| Crystal | Symmetry | Case | Functional | Remark | Result |
|---|---|---|---|---|---|
| monoclinic HfO2 | P21/c, #14 | Y(Hf)–Y(Hf), charge -1, spin 1/2, about C1 symmetry, nucleus: O with 2 Hf at 1.99 to 2.12 Å and 1 Y at 2.17 Å, 2.9 Å from the atom with the most spin | r²SCAN on HSE06 geometries | a lower, rearranged state exists; in a test radical the isotropic part was over 25% off the all-electron value | isotropic ¹⁷O HFCC -8.59 MHz; ¹⁷O anisotropic HFCC A_aniso (A∥ = A_iso + 2A_aniso) -7.18 MHz |
| monoclinic Ga2O3 | - | V(O)–Li(Ga), charge +2, spin 1, on the Ga site with 4 O at a mean 1.84 Å and the O site with 3 Ga at a mean 1.91 Å, about Cs symmetry, nucleus: O with 3 Ga at 1.86 to 2.02 Å, 2.5 Å from the atom with the most spin, mean of 2 alike | hybrid DFT (HSE06) | - | smallest-magnitude principal value of the ¹⁷O hyperfine tensor -5.12 MHz; ¹⁷O A-tensor eigenvalue of intermediate magnitude -5.24 MHz; largest-magnitude principal value of the ¹⁷O hyperfine tensor -45.7 MHz; core-polarisation term of the isotropic ¹⁷O HFCC 11.5 MHz |
| an extra Mg atom in amorphous Si4O5N2 | - | charge +1, Fermi level at mid-gap, mean over cells' lowest sites | DD-PBE0 on r²SCAN geometries | not checked against measurements; a learned potential made the glass | solution energy referenced to the isolated Mg atom -1.48 eV |
| hydroxylated (101) face of α-cristobalite SiO2 with 4.9 OH nm⁻² present as single silanols | - | band of the C-H stretch of CH3 bonded to N (one mode per cell) at the reacting site after the step Hf-O-H* + SiH(NMe2)3 → Hf-O-SiH(NMe2)2* + HNMe2 (earlier: HfCl4 binds at O-H and loses Cl as HCl, then H2O replaces the grafted group's Cl with OH, releasing HCl (three times)), supercell cross-section 1.6 nm² | rev-vdW-DF2 | not checked against measurements; the product may have lower forms | IR intensity per cell with the field normal to the surface 1.0 km/mol |
| (Ga, V) co-doped monoclinic ZrO2 (P21/c) with 3.12% Ga and 3.12% V on the cation sites | - | fully relaxed, single Zr30GaVO64 SQS | HSE06 on r²SCAN+rVV10 geometries | not checked against measurements | HOMO energy relative to the polar Pca2_1 phase, anion-aligned 0.03 eV; conduction-band offset relative to the polar Pca21 phase (anion-aligned) 0.04 eV |
| Mo(N(CH3)2)4 adsorbed on Mo(321) precovered with 6.6 CO per nm² | - | cell cross-section 1.67 nm^2 | rev-vdW-DF2 | the layer rearranges into a higher form than its reference, and a lower one may exist | minimum Mo-Mo bond length between adsorbate and surface 2.70 Å; shortest N–Mo bond length between adsorbate and surface 2.14 Å; d_max(Mo-N) within the adsorbate 2.13 Å; d_max(C-N) within the adsorbate 1.48 Å |
| zinc blende BP | F-43m, #216 | point defect O(P), q = +1 | PBEsol (partly with r²SCAN force constants) + T-matrix | not checked against measurements | ν_res, lowest resonant scattering frequency of phonons, sharp or broad, from phase shifts 9.5 THz |
| Cl_O in a-InGaZnO4 (cooling rate 270 K/ps) | - | O site, d(O–Zn) = 1.87, 1.98 Å and d(O–In) = 2.08, 2.22 Å in the defect-free cell, EF = E_CBM, chemical potentials from ½Cl2 and ½O2 | HISS | a learned potential made the glass; not checked against measurements; one site in one model; includes a lasting rearrangement of the glass | defect formation energy, q = +1 1.58 eV |
| thermal AB-cycle ALD of Mo5Si3 (A = MoCl4, B = Si3H8) on Si-terminated Mo5Si3(110) | - | doses: 10 Pa for 2 s then 100 Pa for 10 s, with 5 s purges | a mean-field microkinetic model on rev-vdW-DF2 (worse than guessing on published processes) | this model missed its lab check; some by-products' volatility is assumed; self-limited growth, off the film's composition; the outcome rests on a by-product's vapour pressure, which is very unsure | net growth per cycle of molybdenum at a deposition temperature of 400 °C 6.2 atoms/nm²; net growth per cycle of silicon at a deposition temperature of 400 °C 12 atoms/nm² |
| Al-N bond cleavage of Al(OH)2(H2O)-NHAl(OH)2(H2O) by aqueous H2O2 on a path conserving the O-O bond of H2O2, with Al(OH)2(H2O)-NHAl(OH)2(H2O) a cluster model of AlN | - | extra explicit waters: 3, etchant: 1 M, path: new group binds to the metal first | DLPNO-CCSD(T)/CBS//B3LYP-D4 plus ωB97M-V/SMD solvation | this method missed its lab check; includes the metal's uptake of water; the metal may hold too few waters; forms with a further bridge, which can be much lower, were left out | Gibbs energy change ΔG for forming the prereaction complex from the separated reactants at 25 °C -5.8 kJ mol⁻¹; Gibbs free energy of the first transition state (Al-O bond formation and 2 H transfers) relative to the separated reactants at 25 °C 48.2 kJ mol⁻¹; Gibbs free energy change from the separated reactants to the bond-intact intermediate bearing a new non-water ligand on the metal center at 25 °C 5.5 kJ mol⁻¹; ΔG(separated reactants → TS2) for Al–N bond cleavage with transfer of hydrogen at 25 °C 62.1 kJ mol⁻¹; G(product complex) − G(separated reactants) at 25 °C -39.3 kJ mol⁻¹ |
| restructured form of adsorbate-free C54-TiSi2(001) after adsorbing 23.0 O per nm² | - | reaction O(g) → O(surface), 1.57 nm^2 surface supercell | r²SCAN+rVV10 | not checked against measurements; a rebuilt layer, which a real surface needn't reach | average reaction energy from zero to this coverage -7.20 eV |
| bare GaN(10-10) surface | - | band of the antisymmetric deformation of CH3 bonded to N (mixed with the umbrella of CH3 bonded to N; 17 modes per cell) at the reacting site after the step Hf(NMe2)4 → Hf(NMe2)3* + NMe2*, supercell cross-section 1.0 nm² | DFT-PBEsol | not checked against measurements; the product may have lower forms; rough, from few k-points | infrared intensity per cell, sum of the two in-plane polarizations 240 km/mol |
| ordered Hf0.5Zr0.5O2 | Pc, #7 | Ta(Hf)–La(Hf), polar orthorhombic phase, Hf and Zr in alternate (001) planes, charge -1, spin 1/2, about C1 symmetry, nucleus: O with 1 Ta at 2.14 Å, 2 Zr at 2.15 to 2.26 Å and 1 Hf at 2.26 Å, 2.14 Å from the atom with the most spin | PBEsol on HSE06 geometries | - | isotropic ¹⁷O HFCC 2.17 MHz; ¹⁷O anisotropic HFCC A_aniso (A∥ = A_iso + 2A_aniso) -3.53 MHz; electric quadrupole interaction constant eQV_zz/h of O-17 0.94 MHz; net spin within the atom's Voronoi cell 0.042 electrons |
| t-phase ZrO2 (P42/nmc) with 12.5% Y (cation-site basis) and 3.12% compensating O vacancies (O-site basis) | - | εxx = εyy = 0% referred to the polar phase's (001) plane, this phase's own lowest-energy orientation, one SQS realization, Zr28Y4O62 | HSE06 on r²SCAN+rVV10 geometries | the same calculation in r2SCAN+rVV10 missed its lab check; a more distorted form of the stress-free polar phase is lower; the tetragonal cell is distorted, and is tetragonal only on average | energy above the polar Pca2_1 film -16.2 meV per formula unit |
| COOH on acac-precovered Ir(111) (1.9 acac/nm²) | - | 1.61 nm² cell, acac: acetylacetonate | rev-vdW-DF2 | this method missed its lab check on clean surfaces | formation energy referenced to gas-phase H2O, CH4 and H2 0.81 eV |
| SiH3SiH2–H bond-breaking step Si2H6* → SiH3SiH2* + H* on Si-terminated NiSi2(111) with 1.7 PF3 nm⁻² preadsorbed | - | cell cross-section 1.15 nm^2 | r²SCAN+rVV10//rev-vdW-DF2 | the same calculation in rev-vdW-DF2 missed its lab check on clean surfaces' barriers; an adsorbed state may be short-lived | reverse reaction barrier with respect to separately adsorbed products 1.61 eV |